CaH6N3Rb [C2/c], neutral vacant nitrogen site (4-fold site), 44-atom host supercell, chemical potentials taken from the elemental phases by r2SCAN meta-GGA (remark: doubtful: it includes the strain energy of another functional's geometry) → energy of formation 2.93 eV
HfMn6Sn6 [P6/mmm] by GGA-PBEsol → magnetic moment per atom 0.98 μB per atom
RbZn2BO3Br2 [R32], Cl substituting for Br, 1 in 8 by MACE-MPA-0 (machine-learned potential) → ΔE_sub -0.39 eV
AlLiS2 [I-42d] by HSEsol → cell volume per atom 19.3 Å³/atom